Calculated properties

With ωB97M-V/SMD//B3LYP-D4 with no outer waters, we obtain for aqueous [Ni(C6H5N3)(H2O)5]²⁺ (octahedral, triplet, ligand bound by 1 ring N, protonated at ring N; ligand, in any protonation state: benzotriazole) a Wiberg bond index (WBI) for Ni–N(ligand ring) of 0.23 and a Ni–OH2 Wiberg bond index of 0.16.